## hydroxylated monoclinic HfO2(001), with 7.6 bridging OH per nm², surface Hf atom (bonded to 6 O, and to O of the adsorbate; 1.1 Å below the adsorbate-free surface's top heavy atom) beside the adsorbed product of the step O-Hf(NEtMe)3* + H2O → O-Hf(NEtMe)2(OH)* + HNEtMe (earlier: Hf(NEtMe)4 binds at O-H and loses NEtMe as HNEtMe), coverage 0.95 per nm²
HSE06 ΔSCF on r2SCAN+rVV10 geometries results
remark: its lab check passed, but had no case like this; its calibration, in a metal, may not carry over; the product may have lower forms; less sure for a transition metal in a compound
Hf 4f7/2 BE (vs. E_vac of the adsorbate-free surface, one-point calibration to experiment): 21.30 eV